| Compound | Symmetry | Method | Remark | E_form [eV per atom] |
|---|---|---|---|---|
| Sn2GeSiN4 | Cm, no. 8 | vdW-DF | doubtful: it includes the strain energy of another functional's geometry | -0.13 |